Computed values

ωB97M-V//r2SCAN+rVV10 predicts that the reaction O-[C4H12NSi]* + Ti(NMe2)4 → O-Ti(NMe2)3* + [C4H12NSi]NMe2 (Ti(NMe2)4 = tetrakis(dimethylamido)titanium) at a full inhibitor layer of bis(dimethylamino)dimethylsilane (bound by SiMe2(NMe2)2 + H* → SiC4H12N* + C2H7N; 2.1 per nm²) on non-crystalline SiO2 with 4.1 surface OH groups per square nanometer (1.45 nm² cell) (remark: not checked against measurements; an unconfirmed saddle; one patch of a glass that a learned potential made; the slab has a lower form) has a transition-state energy referenced to the reactants at infinite separation of 1.33 eV and a transition-state energy relative to the adsorbed state of 2.12 eV.